reaction WCl5* + SiCl3* → WCl4* + SiCl4* on the Si-terminated tetragonal WSi2(112) surface; rev-vdW-DF2 (remark: the saddle is mainly another motion than the bond's breaking; a reactant or product has no intact minimum; further bonds break past the saddle); W-Cl bond length in the transition state (breaking bond): 2.65 Å; Cl-Si bond length in the transition state (forming bond): 3.38 Å; rigid-slab imaginary frequency at the first-order saddle point, given as a positive number: 49 cm⁻¹; q_ads(TS), net Bader charge: -2.10 e; ZPE difference between transition state and initial state: 0.00 eV